r²SCAN predicts that Rh₂YSi₂ (I4/mmm) has a density of 7.17 g/cc, an energy relative to competing phases of -101 meV per atom, a cohesion energy of 6.06 eV/atom and a density of states at the Fermi energy of 0.44 per eV per atom.
r2SCAN+rVV10 with HSE06 band edges gives half-Heusler TaRuSb (110) covered by orthorhombic Nb₃B₄ (001) (remark: this method failed a lab check: a barrier's change between two metals on one substrate) an electron Schottky barrier of 0.737 eV and a hole Schottky barrier of 0.509 eV.